Simulation summary

hydrogenated amorphous silicon carbide (SiC:H) with 42% H (modelled as Si40C44H60), reaction Si-H + NH3 → Si-NH2 + H2 of one molecule with one Si-H bond, at one 1.49 Å bond picked as typical, with the attacked Si bonded to 2 H and 2 C, and the leaving H to 1 Si, at the transition state
functional: r²SCAN+rVV10
remark: the glass is a bond-switching model
imaginary normal-mode frequency with the remainder of the glass matrix immobilized: 1214 cm^-1
internuclear distance r between the attacked silicon and the leaving hydrogen: 2.03 Å
distance between the attacked Si and the N of the molecule: 1.85 Å
separation of the migrating hydrogen from the molecule-derived nitrogen: 1.19 Å
d(H_leaving–H_transferred): 1.16 Å